DFT results

Meep, on r²SCAN run on cubic Ru₂ZrSn (Fm3̄m) finished: extinction ratio of the wire grid at 365 nm = 47.2 dB, wire-grid polarizer transmittance at 365 nm = 60 %
r²SCAN+rVV10 run on BiS2 (C2/m), (20-1) surface finished: ionization energy = 4.8 eV
perturbation theory (r²SCAN) run on AcAs (Fm-3m), temperature: 900, bands: hse06, carriers: electrons, doping: 19 finished: high-frequency dielectric constant used as input to AMSET = 13.4
HSE06+D3 run on orthorhombic TlTiTaO₅ (Pnma) finished: calculated energy band gap = 4.2 eV